Simulation summary

formula, symmetry, case, theory, remark, result
hexagonal Zr2PdAl3, "P6_3/mmc, no. 194", "lithium incorporated on the palladium sublattice, substituted fraction x = 1/6", HSE, -, DOS near EF (about ±0.4 eV) 0.668 states/eV per atom
rhombohedral Ag2TcI6, "R-3, no. 148", "two-dimensional crystal, 2 monolayers", DFT-LDA, -, work function φ 5.61 eV
Pb3SnSeTe3, P4mm, -, DFT-LDA, -, calculated energy gap between occupied and unoccupied states 0.122 eV
AsS, P212121, "neutral S interstitial, 32-atom cell", rVV10, -, maximum host-atom displacement 0.751 Å
rhombohedral Ag5Cu3, "R-3m, no. 166", -, EAM (force field), -, mean atomic volume 15.5 A^3/atom
trigonal ZnIr2Sn2, "P-3m1, no. 164", "(10-11)-oriented surface, film 12.4 angstroms in thickness", DFT-LDA, doubtful: it includes the strain energy of another functional's geometry, γ_surf 1.32 J m⁻²
trigonal InSn2Te3, "P-3m1, no. 164", "(11-20)-oriented surface, film 6.6 angstroms in thickness", HSE, doubtful: it includes the strain energy of another functional's geometry, γ_surf 0.31 J m⁻²
InBN2, I-42d, "(110) surface, 7.9 Å film", MGGAC, -, E_vac − E_VBM 5.21 eV
tetragonal IrCoGe4, "P4/mmm, no. 123", -, r²SCAN, -, unit-cell edge length a 4.037 Å; length of lattice vector c 5.866 Å; density ρ 9.409 g/cm³; mean NN distance 2.455 Å; separation of the closest pair of atoms 2.435 Å
tetragonal MnFe2ZnN, "P4/mmm, no. 123", "neutral nitrogen vacancy, 30-atom host supercell", GGA-PBEsol, -, DOS near EF (about ±0.4 eV) 0.908 states/eV per atom; near-EF spin polarization -20.95 %; total magnetization of the cell 28.35 μB; maximum local spin moment 1.817 μB
Ta3Mo5, I4mm, "V substituting for Ta (next to 8 Mo and 6 Ta), 1 in 12", GGA-PBEsol, -, substitution energy 0.25 eV
trigonal Ba3Ti2MoO9, "P-3m1, no. 164", "neutral titanium vacancy, 30-atom host supercell, chemical potentials taken from the elemental phases", r²SCAN-L, doubtful: it includes the strain energy of another functional's geometry, ΔEf 5.98 eV